The Pb_In defect in tetragonal InKRb2F6 (on 1 of 4 sublattice sites) was studied in WC, where its total magnetic moment per cell equals 1 μ_B and its highest spin moment of any atom equals 0.164 μ_B.

Within r2SCAN+rVV10, the P_O defect in NiAs-type BaO (No. 194) (on 1 of 24 sublattice sites) is found to have a total magnetic moment per cell of 1 μ_B and a highest spin moment of any atom of 0.621 μ_B.

Within r2SCAN+rVV10, N substituting for O (4-fold site) in Co4B6O13 (I-43m) (1 in 26) (remark: not the ground state; doubtful: the run may have ended in a false, metastable or unconverged electronic or spin state) is found to have a total magnetic moment per cell of 25 μ_B and a highest spin moment of any atom of 2.644 μ_B.

The V_P (q = 0) defect (site 6 of 6) in ordered Ga0.375Al0.625P (No. 38) (cell size N_atoms = 32) was studied in r2SCAN+D3(BJ)-ATM (remark: doubtful), where its total magnetic moment per cell equals 1 μ_B.